| Crystal | Symmetry | Case | Theory | Result |
|---|---|---|---|---|
| Sc₃RhCo₂Ge₃ | No. 38 | (010) slab, t_film = 11.0 Å | HSE06 hybrid DFT | density of states within about 0.2 eV of the Fermi level 0.413 states/eV per atom |
| MgFe6Ge6 | P6/mmm | - | DFT (PBEsol) | net magnetic moment 0.55 μB/atom |
| MgCd₂ZnTe₄ | No. 6 | Al substitutional on Zn, 1 out of 4 | DFT-LDA | calculated widest gap near the Fermi level 0.867 eV; calculated gap between filled and empty levels 0.000 eV |
| AuSbTe | No. 12 | - | r2SCAN meta-GGA | bulk modulus 28 GPa |